DFT results

r2SCAN+rVV10 gives N,N'-dimethyl-2,4-pentanediimine (enamine) adsorbed on α-cristobalite SiO2(101) with 4.9 single silanols per nm² (coverage 0.61 per nm², intact) (remark: this method missed its lab check; at best metastable, as a reacted form is lower in r2SCAN+rVV10) a ΔE_ads (negative means binding) of -1.17 eV.
r2SCAN+rVV10 predicts that N adatom on NH2/H-terminated Si(100)-(2×1) (one of each per dimer, all NH2 on the same side of the row) (coverage 0.85 per nm²) (remark: not checked against measurements; the gap nearly closes, so it's sensitive to the cell and method; a bond of the surface opens) has a ΔE_ads (negative means binding) of -5.00 eV and an adsorption energy referenced to half a gas-phase N2 molecule of -0.21 eV.
rev-vdW-DF2//r2SCAN+rVV10 predicts that the GeCl4 adsorption complex on OH-covered amorphous Al2O3, with 7.2 OH groups/nm² (coverage 0.90 per nm², intact) (remark: not checked against measurements; one small patch, and a learned potential made the glass; the surface is metastable, as it has a lower form; a bond of the surface opens) has a ΔE_ads (negative means binding) of -0.71 eV.